Simulation summary

Nb12PtGa3 (space group Pmmm) was studied in r2SCAN, where its average Bader charge of Nb equals 0.40 e, its average Bader charge of Pt equals -2.05 e and its average Bader charge of Ga equals -0.90 e.

Ag2SnSeS2 (space group Cmc21, orthorhombic) was studied in r2SCAN+rVV10, where its average Bader charge of Ag equals 0.42 e, its average Bader charge of Sn equals 1.43 e, its average Bader charge of Se equals -0.68 e and its average Bader charge of S equals -0.79 e.

SrPt3Ag2 (space group P6/mmm) was studied in r2SCAN, where its average Bader charge of Sr equals 1.49 e, its average Bader charge of Pt equals -0.52 e and its average Bader charge of Ag equals 0.03 e.

Within r2SCAN+U, MnWO3F2 (space group Cmcm, orthorhombic) is found to have an average Bader charge of Mn of 1.67 e, an average Bader charge of W of 3.22 e, an average Bader charge of O of -1.10 e and an average Bader charge of F of -0.80 e.

Within r2SCAN, CrFeCoSi (space group F-43m, cubic) is found to have an average Bader charge of Cr of 0.77 e, an average Bader charge of Fe of -0.40 e, an average Bader charge of Co of -0.37 e and an average Bader charge of Si of 0.00 e.

Within r2SCAN, Sc3Pd2Ga7 (space group Cmmm, orthorhombic) is found to have an average Bader charge of Sc of 1.55 e, an average Bader charge of Pd of -1.23 e and an average Bader charge of Ga of -0.31 e.

C2H2KN5O2 (space group P21/c, monoclinic) was studied in r2SCAN+rVV10, where its average Bader charge of K equals 0.88 e, its average Bader charge of C equals 1.04 e, its average Bader charge of O equals -0.58 e, its average Bader charge of N equals -0.43 e and its average Bader charge of H equals 0.18 e.

Within r2SCAN, LiCa2InGe2 (space group Pnma, orthorhombic) is found to have an average Bader charge of Li of 0.85 e, an average Bader charge of Ca of 1.36 e, an average Bader charge of In of -0.08 e and an average Bader charge of Ge of -1.75 e.

Within r2SCAN, NaLiGe4O9 (space group Pca21, orthorhombic) is found to have an average Bader charge of Na of 0.90 e, an average Bader charge of Li of 0.90 e, an average Bader charge of Ge of 2.52 e and an average Bader charge of O of -1.32 e.

Within r2SCAN, Rb2Sr(SeO4)2 (space group R-3m, rhombohedral) is found to have an average Bader charge of Rb of 0.89 e, an average Bader charge of Sr of 1.72 e, an average Bader charge of Se of 2.95 e and an average Bader charge of O of -1.18 e.

ReH2Cl6 (space group C2/c, monoclinic) was studied in r2SCAN+rVV10, where its average Bader charge of Re equals 1.78 e, its average Bader charge of H equals 0.36 e and its average Bader charge of Cl equals -0.42 e.

Within r2SCAN, Ta2Ni4Zn3 (space group P-3m1, trigonal) is found to have an average Bader charge of Ta of 1.21 e, an average Bader charge of Ni of -0.61 e and an average Bader charge of Zn of 0.01 e.